{"formula": "4H-silicon carbide", "case": "Si-site vanadium paired with Si-site P, 4H structure, charge state +1, defect point group C1", "xc": "PBEsol at r²SCAN's lattice", "mean separation of the defect's phosphorus atom from 4 neighbouring carbon atoms [Å]": 1.813}